Relaxed structures from a DFT study of the As vacancy at the Ga core of the Frank partial of vacancy type in GaAs (F-43m)

They can include metastable forms and reference structures, such as a clean host or a free molecule. Learned potentials proposed many of the starting structures, and made any amorphous part.

The defect in the dipole's cell (As307Ga308, charge -3), relaxed in r2SCAN:
615
Lattice="21.3215 -21.2769 -1.8854 20.0624 21.2769 1.9412 0 0 16.0337" pbc="T T T"
As 23.966 -11.862 0.04
Ga 26.285 -11.007 0.011
As 26.283 -8.556 0.011
Ga 21.691 -7.742 0.036
Ga 28.51 -7.523 -0.018
As 33.054 -7.437 0.016
Ga 7.859 -6.642 0.041
Ga 35.262 -6.259 0.039
As 21.687 -5.312 0.03
As 28.496 -5.121 -0.003
Ga 23.949 -4.418 0.005
As 7.91 -4.169 0.028
Ga 30.535 -3.742 -0.048
As 35.272 -3.735 0.035
Ga 10.273 -3.613 -0.035
Ga 3.349 -2.956 0.027
Ga 37.625 -2.858 0.045
As 24.392 -2.056 0.033
As 3.497 -0.469 0.038
As 37.708 -0.359 0.043
As 19.101 -18.345 0.087
Ga 21.485 -17.576 0.088
As 21.579 -15.113 0.066
Ga 23.936 -14.322 0.051
Ga 16.937 -14.101 0.072
As 16.993 -11.637 0.065
Ga 19.337 -10.945 0.056
Ga 12.422 -10.405 0.076
As 19.369 -8.5 0.052
As 12.438 -7.948 0.086
Ga 14.808 -7.388 0.055
As 14.841 -4.956 0.057
Ga 17.191 -4.328 0.063
As 17.256 -1.91 0.095
Ga 29.404 -1.63 0.089
Ga 19.588 -1.194 0.083
Ga 12.704 -0.592 0.096
Ga 14.964 2.116 0.22
As 26.543 0.686 0.254
As 12.604 1.739 0.87
Ga 27.437 -1.629 1.626
Ga 27.184 -4.138 1.84
Ga 9.469 7.602 1.78
As 7.358 6.202 1.93
As 14.095 7.658 1.92
As 9.521 10.061 1.866
As 16.309 11.022 1.944
Ga 11.681 11.359 1.902
As 18.636 14.316 1.949
Ga 27.457 -14.261 2.024
As 27.47 -11.759 2.025
Ga 22.801 -11.037 2.045
Ga 29.672 -10.557 1.999
As 22.818 -8.589 2.038
As 29.726 -8.094 2.007
Ga 25.122 -7.75 2.011
Ga 31.866 -6.723 2.011
As 25.062 -5.325 1.981
Ga 20.615 -4.443 2.044
As 31.84 -4.228 1.981
As 4.503 -3.836 2.029
Ga 6.891 -3.162 2.03
Ga 34.018 -2.941 2.027
Ga 23.109 -1.318 1.953
As 7.172 -0.647 2.019
As 34.053 -0.304 2.037
Ga 4.812 0.324 2.016
Ga 38.946 0.449 2.045
Ga 31.845 1.011 2.029
Ga 25.397 1.882 2.025
As 4.967 2.827 2.004
As 32.16 3.488 2.027
Ga 7.375 3.625 2.01
Ga 34.537 4.03 2.022
Ga 27.652 4.911 2.045
Ga 20.844 5.281 2.039
As 34.647 6.518 2.012
As 27.723 7.35 2.02
As 20.851 7.726 2
Ga 30.098 7.854 2.012
Ga 23.17 8.453 2.008
Ga 16.344 8.58 1.963
As 30.118 10.316 2
As 23.189 10.904 1.986
Ga 25.525 11.593 1.993
Ga 18.614 11.858 1.963
As 25.558 14.046 1.977
Ga 20.974 15.098 1.964
As 21.043 17.56 1.954
As 22.677 -18.403 2.096
Ga 17.925 -17.496 2.091
As 25.116 -15.134 2.058
As 18.054 -15.015 2.077
Ga 20.413 -14.276 2.072
As 20.467 -11.816 2.06
As 13.541 -11.335 2.07
Ga 15.893 -10.713 2.07
As 15.918 -8.263 2.07
As 8.952 -7.569 2.054
Ga 18.267 -7.616 2.059
Ga 11.302 -6.963 2.061
As 18.295 -5.182 2.067
As 11.318 -4.477 2.066
Ga 13.729 -4.112 2.063
As 20.746 -2.014 2.066
As 13.706 -1.717 2.075
Ga 16.09 -1.08 2.081
As 23.05 1.135 2.066
As 16.265 1.313 2.095
Ga 18.543 2.078 2.071
As 25.32 4.307 2.05
As 18.548 4.512 2.051
Ga 13.999 5.265 2.127
As 11.57 4.759 2.53
As 12.75 1.504 3.385
Ga 29.289 -1.524 3.479
As 10.847 6.902 3.652
As 28.356 -5.009 3.884
Ga 30.411 -3.674 3.901
Ga 12.899 8.291 3.9
As 12.888 10.722 3.912
Ga 15.131 11.772 3.945
As 15.145 14.248 3.93
Ga 17.461 15.124 3.949
As 17.499 17.594 3.938
As 19.969 20.874 3.944
Ga 26.269 -11.001 4.028
As 26.266 -8.545 4.02
As 12.442 -7.936 4.042
Ga 21.703 -7.734 4.048
Ga 28.45 -7.423 3.966
As 33.052 -7.436 4.01
Ga 35.261 -6.258 4.038
Ga 24.03 -4.506 4.024
As 35.268 -3.734 4.026
Ga 3.351 -2.96 4.024
Ga 37.623 -2.856 4.05
As 24.201 -2.08 4.044
Ga 19.585 -1.181 4.041
Ga 26.548 -1.237 4.037
As 3.501 -0.474 3.995
As 37.707 -0.357 4.048
Ga 1.16 0.398 3.99
As 30.526 0.496 4.035
Ga 35.347 0.503 4.024
Ga 21.905 1.983 4.045
Ga 15.052 2.108 4.03
As 8.555 2.624 4.039
As 35.61 3.041 4.031
Ga 3.745 3.664 3.989
Ga 31.122 4.472 4.048
As 31.207 6.936 4.024
Ga 33.568 7.479 4.02
As 24.277 7.593 4.016
As 17.446 7.771 3.987
Ga 26.612 8.261 4.003
Ga 19.745 8.572 4.004
As 26.638 10.7 3.994
As 19.752 11.023 3.975
Ga 29.011 11.245 4.002
Ga 22.079 11.783 3.987
As 22.12 14.244 3.971
Ga 24.471 14.964 3.983
Ga 19.865 18.395 3.952
As 19.103 -18.346 4.098
Ga 21.487 -17.58 4.101
As 21.577 -15.116 4.078
Ga 23.933 -14.326 4.066
Ga 16.934 -14.107 4.079
As 23.957 -11.863 4.051
As 16.995 -11.64 4.071
Ga 19.341 -10.942 4.065
Ga 12.43 -10.392 4.059
As 19.378 -8.493 4.063
Ga 14.808 -7.368 4.08
Ga 7.853 -6.637 4.058
As 21.719 -5.293 4.052
As 14.834 -4.93 4.09
Ga 17.189 -4.323 4.07
As 7.896 -4.161 4.06
As 17.256 -1.905 4.063
Ga 12.709 -0.782 4.132
Ga 8.248 0.12 4.144
As 26.381 1.157 4.13
As 19.586 1.253 4.098
As 28.737 4.12 4.075
As 21.928 4.427 4.051
As 15.178 4.502 4.086
Ga 24.241 5.152 4.063
Ga 17.445 5.336 4.051
Ga 10.265 -3.638 4.173
Ga 11.034 3.103 4.244
As 10.351 -1.217 4.812
Ga 28.609 1.823 4.822
Ga 9.552 7.365 5.771
As 9.587 9.915 5.807
Ga 29.697 -10.594 5.915
As 29.726 -8.107 5.933
As 31.785 -4.169 5.923
As 7.346 6.166 5.889
As 14 7.523 5.931
Ga 11.679 11.346 5.908
Ga 27.492 -14.284 6.034
As 27.484 -11.777 6.016
Ga 25.141 -7.737 6.035
Ga 31.842 -6.69 5.974
As 25.139 -5.297 6.043
Ga 27.397 -4.338 6.016
As 4.466 -3.852 6.038
Ga 34.019 -2.955 6.015
Ga 23.007 -1.282 6.027
As 34.122 -0.343 6.039
Ga 4.665 0.346 6.024
Ga 31.909 0.84 6.039
As 4.95 2.83 5.992
As 32.145 3.397 6.037
Ga 7.375 3.617 6.009
Ga 34.51 4.011 6.035
As 34.642 6.505 6.026
As 27.708 7.449 6.031
As 20.865 7.718 6.007
Ga 30.102 7.876 6.022
Ga 16.26 8.508 5.981
Ga 23.179 8.46 6.017
As 30.126 10.334 6.01
As 23.191 10.907 5.996
As 16.288 10.972 5.954
Ga 25.533 11.575 6.004
Ga 18.597 11.833 5.975
As 25.559 14.033 5.991
As 18.628 14.298 5.957
Ga 20.969 15.085 5.972
As 21.043 17.552 5.957
As 22.689 -18.403 6.108
Ga 17.923 -17.495 6.098
As 25.135 -15.136 6.066
As 18.053 -15.012 6.086
Ga 20.411 -14.273 6.08
As 20.471 -11.81 6.07
As 13.529 -11.319 6.076
Ga 22.806 -11.029 6.056
Ga 15.889 -10.729 6.075
As 22.832 -8.576 6.054
As 15.917 -8.284 6.072
As 8.967 -7.574 6.06
Ga 18.263 -7.623 6.068
Ga 11.352 -7.089 6.074
As 18.287 -5.19 6.072
As 11.405 -4.66 6.081
Ga 20.606 -4.457 6.055
Ga 13.743 -4.008 6.097
Ga 6.832 -3.164 6.06
As 20.674 -2.025 6.06
As 13.858 -1.563 6.139
Ga 16.214 -1.037 6.084
As 6.923 -0.631 6.079
Ga 38.954 0.447 6.052
As 22.949 1.152 6.076
As 16.069 1.367 6.136
Ga 25.23 1.899 6.118
Ga 18.412 2.094 6.083
As 25.342 4.333 6.073
As 18.52 4.524 6.077
Ga 27.672 5.047 6.06
Ga 13.909 5.074 6.073
Ga 20.828 5.27 6.055
As 27.708 -1.927 6.16
As 12.111 3.437 6.383
As 10.382 -1.181 7.34
Ga 28.605 1.803 7.299
As 10.7 6.882 7.825
Ga 12.835 8.21 7.923
As 12.875 10.669 7.909
Ga 15.113 11.757 7.945
As 15.139 14.241 7.931
As 17.505 17.594 7.939
Ga 26.286 -11.017 8.029
As 26.289 -8.567 8.031
Ga 28.536 -7.582 7.994
As 33.045 -7.428 7.975
Ga 35.259 -6.26 8.04
As 28.526 -5.187 7.992
As 7.909 -4.17 8.045
Ga 30.567 -3.833 8.017
As 35.271 -3.737 8.021
Ga 10.273 -3.613 7.981
Ga 3.349 -2.956 8.043
Ga 37.626 -2.858 8.048
Ga 8.334 0.217 7.957
Ga 1.16 0.399 8.028
As 8.585 2.834 8.036
As 35.609 3.036 8.038
Ga 3.766 3.664 7.997
As 28.73 4.105 8.046
Ga 31.118 4.461 8.029
As 31.202 6.928 8.024
Ga 33.56 7.488 8.024
As 24.272 7.611 8.038
As 17.457 7.769 7.985
Ga 19.755 8.565 8.003
As 26.636 10.697 8.022
As 19.753 11.016 7.983
Ga 29.006 11.245 8.013
Ga 22.08 11.77 8.002
As 22.111 14.231 7.982
Ga 24.457 14.952 7.989
Ga 17.458 15.121 7.953
Ga 19.874 18.398 7.956
As 19.994 20.878 7.95
As 19.102 -18.346 8.102
Ga 21.485 -17.577 8.104
As 21.579 -15.113 8.082
Ga 23.936 -14.325 8.068
Ga 16.935 -14.104 8.091
As 23.966 -11.864 8.056
As 16.993 -11.638 8.083
Ga 19.339 -10.945 8.076
Ga 12.421 -10.406 8.093
As 19.371 -8.498 8.073
As 12.438 -7.949 8.103
Ga 21.696 -7.747 8.061
Ga 14.807 -7.388 8.072
Ga 7.859 -6.642 8.06
As 21.7 -5.308 8.065
As 14.842 -4.955 8.075
Ga 24.005 -4.536 8.052
Ga 17.192 -4.327 8.08
As 24.047 -2.107 8.078
As 17.251 -1.909 8.104
Ga 29.486 -1.699 8.058
Ga 26.316 -1.273 8.075
Ga 19.577 -1.183 8.083
Ga 12.708 -0.591 8.111
As 3.498 -0.469 8.053
As 37.708 -0.36 8.057
As 30.534 0.48 8.05
Ga 35.346 0.498 8.057
As 26.398 1.122 8.103
As 19.574 1.25 8.069
Ga 21.879 1.992 8.082
Ga 10.732 4.379 8.148
As 21.932 4.433 8.063
As 15.122 4.519 8.12
Ga 24.236 5.179 8.059
Ga 17.405 5.336 8.089
Ga 26.613 8.258 8.055
Ga 14.974 2.113 8.239
As 12.612 1.741 8.886
Ga 9.469 7.607 9.778
As 7.359 6.204 9.941
As 14.095 7.658 9.932
As 9.517 10.069 9.851
Ga 11.676 11.365 9.887
Ga 27.458 -14.27 10.04
As 27.472 -11.772 10.041
Ga 29.686 -10.598 10.007
As 29.76 -8.147 10.016
Ga 25.153 -7.745 10.041
Ga 31.911 -6.793 10.016
As 25.156 -5.305 10.045
Ga 27.424 -4.367 10.006
As 31.936 -4.311 9.977
As 4.502 -3.836 10.046
Ga 6.89 -3.162 10.047
Ga 34.067 -2.953 10.034
As 27.708 -1.945 10.039
As 7.172 -0.646 10.035
Ga 4.812 0.325 10.032
As 4.968 2.827 10.02
As 32.148 3.46 10.048
Ga 7.375 3.625 10.025
Ga 34.527 4.019 10.042
As 34.643 6.51 10.03
As 27.723 7.338 10.043
As 20.854 7.721 10.027
Ga 30.096 7.854 10.03
Ga 16.345 8.578 9.979
As 30.116 10.316 10.017
As 23.191 10.895 10.017
As 16.308 11.02 9.958
Ga 25.526 11.591 10.016
Ga 18.615 11.857 9.98
As 25.558 14.043 9.997
As 18.636 14.314 9.964
Ga 20.974 15.096 9.98
As 21.044 17.559 9.968
As 22.676 -18.405 10.113
Ga 17.927 -17.495 10.106
As 25.117 -15.138 10.075
As 18.058 -15.014 10.094
Ga 20.417 -14.273 10.088
As 20.476 -11.811 10.078
As 13.538 -11.34 10.086
Ga 22.813 -11.031 10.064
Ga 15.89 -10.717 10.087
As 22.84 -8.578 10.061
As 15.914 -8.266 10.087
As 8.95 -7.573 10.071
Ga 18.263 -7.62 10.079
Ga 11.299 -6.966 10.078
As 18.289 -5.185 10.085
As 11.315 -4.479 10.082
Ga 20.61 -4.455 10.078
Ga 13.725 -4.112 10.079
As 20.673 -2.02 10.093
As 13.707 -1.716 10.091
Ga 22.987 -1.268 10.105
Ga 16.091 -1.079 10.1
As 34.063 -0.32 10.053
Ga 38.949 0.448 10.059
Ga 31.845 0.969 10.07
As 22.994 1.163 10.094
As 16.27 1.314 10.12
Ga 25.308 1.931 10.116
Ga 18.548 2.078 10.105
As 25.306 4.341 10.085
As 18.552 4.511 10.076
Ga 27.656 4.894 10.083
Ga 13.999 5.265 10.142
Ga 20.849 5.276 10.073
Ga 23.174 8.44 10.054
As 11.568 4.765 10.542
As 12.75 1.507 11.403
As 10.841 6.91 11.661
Ga 30.609 -3.837 11.942
Ga 12.894 8.298 11.906
As 12.878 10.731 11.91
As 15.139 14.248 11.937
As 17.497 17.594 11.947
Ga 26.275 -11.012 12.048
As 26.283 -8.559 12.049
Ga 28.515 -7.544 12.013
As 33.07 -7.468 12.038
As 28.536 -5.162 12.004
As 35.286 -3.744 12.047
Ga 3.348 -2.959 12.041
As 3.501 -0.473 12.012
Ga 1.159 0.398 12.007
Ga 35.358 0.496 12.046
As 35.614 3.037 12.048
Ga 3.745 3.661 12.005
As 31.201 6.928 12.037
Ga 33.563 7.473 12.037
As 17.443 7.772 12.006
Ga 26.611 8.246 12.029
Ga 19.743 8.571 12.027
As 26.636 10.688 12.014
As 19.75 11.023 11.994
Ga 29.007 11.239 12.02
Ga 15.125 11.772 11.955
Ga 22.076 11.784 12.008
As 22.117 14.245 11.989
Ga 24.469 14.965 12
Ga 17.457 15.124 11.961
Ga 19.864 18.394 11.964
As 19.971 20.874 11.958
As 19.103 -18.346 12.114
Ga 21.487 -17.58 12.118
As 21.579 -15.116 12.095
Ga 23.934 -14.328 12.083
Ga 16.938 -14.104 12.096
As 23.962 -11.866 12.07
As 16.997 -11.639 12.088
Ga 19.343 -10.943 12.083
Ga 12.422 -10.401 12.075
As 19.377 -8.496 12.079
As 12.435 -7.943 12.058
Ga 21.703 -7.74 12.069
Ga 14.8 -7.373 12.096
Ga 7.852 -6.638 12.074
Ga 35.27 -6.268 12.056
As 21.72 -5.302 12.074
As 14.824 -4.935 12.105
Ga 24.036 -4.53 12.066
Ga 17.176 -4.327 12.087
As 7.895 -4.162 12.076
Ga 37.634 -2.859 12.066
As 24.098 -2.103 12.106
As 17.241 -1.908 12.089
Ga 19.564 -1.182 12.097
Ga 26.385 -1.246 12.103
As 37.717 -0.36 12.061
As 30.532 0.46 12.074
As 26.395 1.129 12.135
As 19.59 1.25 12.136
Ga 21.913 1.978 12.128
Ga 15.051 2.11 12.053
As 8.555 2.624 12.054
As 28.737 4.072 12.105
As 21.933 4.419 12.09
As 15.175 4.505 12.105
Ga 31.115 4.465 12.064
Ga 17.443 5.337 12.074
As 24.284 7.553 12.061
Ga 10.263 -3.638 12.189
Ga 29.525 -1.746 12.189
Ga 12.71 -0.78 12.15
Ga 8.248 0.121 12.16
Ga 24.261 5.094 12.151
Ga 11.032 3.108 12.258
As 10.351 -1.218 12.829
Ga 28.617 1.776 12.906
Ga 9.555 7.357 13.792
As 9.59 9.9 13.834
As 7.347 6.162 13.907
As 13.989 7.534 13.945
Ga 11.686 11.323 13.926
As 27.488 -11.785 14.04
Ga 29.71 -10.622 13.962
As 29.757 -8.149 14.005
Ga 31.886 -6.753 14.03
Ga 27.455 -4.289 14.004
As 31.874 -4.266 14.006
Ga 34.05 -2.976 14.048
As 27.841 -1.866 13.994
Ga 4.664 0.345 14.042
Ga 31.944 0.872 14.043
As 4.95 2.828 14.009
As 32.16 3.416 14.046
Ga 7.375 3.615 14.026
Ga 34.521 4.021 14.05
As 34.647 6.511 14.042
As 27.701 7.411 14.05
As 20.864 7.716 14.028
Ga 30.091 7.861 14.039
Ga 16.251 8.513 13.996
Ga 23.18 8.454 14.04
As 30.118 10.321 14.026
As 23.189 10.903 14.014
As 16.278 10.977 13.97
Ga 25.53 11.574 14.02
Ga 18.589 11.836 13.99
As 25.557 14.032 14.007
As 18.621 14.301 13.972
Ga 20.963 15.09 13.986
As 21.038 17.555 13.973
As 22.688 -18.403 14.126
Ga 17.925 -17.493 14.115
As 25.135 -15.138 14.084
As 18.056 -15.01 14.103
Ga 20.415 -14.269 14.097
Ga 27.493 -14.288 14.054
As 20.477 -11.806 14.087
As 13.524 -11.324 14.092
Ga 22.812 -11.021 14.073
Ga 15.884 -10.734 14.091
As 22.846 -8.567 14.069
As 15.91 -8.29 14.087
Ga 25.153 -7.701 14.05
As 8.965 -7.577 14.076
Ga 18.255 -7.63 14.084
Ga 11.35 -7.092 14.091
As 25.173 -5.262 14.073
As 18.27 -5.199 14.083
As 11.403 -4.662 14.097
Ga 20.584 -4.465 14.074
Ga 13.74 -4.009 14.114
As 4.465 -3.851 14.055
Ga 6.831 -3.164 14.077
As 20.669 -2.04 14.094
Ga 16.209 -1.037 14.113
As 6.922 -0.631 14.095
As 34.136 -0.351 14.052
Ga 38.955 0.447 14.072
As 22.979 1.093 14.128
Ga 18.413 2.092 14.118
As 25.374 4.166 14.141
As 18.518 4.523 14.099
Ga 27.662 5 14.09
Ga 13.902 5.084 14.088
Ga 20.826 5.267 14.087
As 13.854 -1.564 14.16
Ga 23.021 -1.352 14.206
As 16.068 1.368 14.158
Ga 25.326 1.649 14.279
As 12.106 3.445 14.398
As 10.38 -1.181 15.357
Ga 28.575 1.733 15.404
As 10.697 6.884 15.852
Ga 12.832 8.212 15.948
As 12.87 10.67 15.943
Ga 8.333 0.217 15.975
Ga 1.158 0.399 16.047
As 30.597 0.484 16.029
Ga 3.765 3.663 16.015
Ga 31.11 4.452 16.041
As 31.195 6.92 16.039
Ga 33.554 7.483 16.04
As 24.277 7.584 16.045
As 17.45 7.773 15.999
Ga 19.748 8.57 16.016
As 26.634 10.692 16.035
As 19.749 11.021 15.997
Ga 29.004 11.24 16.028
Ga 15.109 11.757 15.967
Ga 22.074 11.778 16.011
As 15.137 14.241 15.957
As 22.108 14.238 15.995
Ga 24.455 14.954 16.003
Ga 17.456 15.122 15.973
As 17.503 17.595 15.964
Ga 19.872 18.398 15.976
As 19.994 20.878 15.968
Ga 35.346 0.499 16.073
As 19.592 1.243 16.088
Ga 21.91 1.974 16.115
As 8.584 2.833 16.055
As 35.613 3.039 16.053
As 28.728 4.067 16.071
As 21.94 4.42 16.08
As 15.114 4.522 16.134
Ga 24.256 5.14 16.063
Ga 17.397 5.34 16.104
Ga 26.61 8.253 16.063
Ga 10.73 4.38 16.17
